| compound | space group | system | functional | surface energy σ [J m-2] |
|---|---|---|---|---|
| HfCuSiAs | P4/nmm | (101) surface, ending in As over CuSi | DFT-r2SCAN | 1.64 |
| (11-20)-oriented β-Ge₃N₄ surface | P6₃/m | a half layer of N termination above Ge | DFT-r2SCAN | 1.62 |
| (0001)-oriented CsTbS₂ surface | R-3m | a half layer of Cs termination above S | r2SCAN+rVV10 | 0.56 |
| γ-In2Se3 | P61 | (10-10) surface, ending in Se over In2Se3 | r2SCAN+rVV10 | 0.49 |
| La4O4Se2S | Amm2 | (100) surface, ending in half a plane of LaO over Se | DFT-r2SCAN | 0.88 |
| Mg3V2Al18 | Fd-3m | (110) surface, ending in 1.5 Al (out of 5 Al) over half a plane of MgV, 2 Al, 3.5 Al (out of 5 Al) and Mg2VAl4 | DFT-r2SCAN | 1.36 |
| (10-12)-oriented CoSnTeO₆ surface | P-31c | 2 O termination above O | r2SCAN+U | 1.09 |
| (001)-oriented Y₂Mo₃Si₄ surface | P2₁/c | a half layer of Mo termination above Y | DFT-r2SCAN | 2.17 |